[HSE06 (relaxed in HSE06) + transition-state theory with r2SCAN prefactors] H interstitial defect in amorphous InGaZnO4, cooling rate = 270 K/ps, 168-atom sample no. 8 (remark: a learned potential made the glass; the activation energy is too high, to judge by measurements): log10 of the defect diffusivity in cm²/s, charge +1, 100 °C = -15.8, log10 of the defect diffusivity in cm²/s, charge +1, 200 °C = -12.8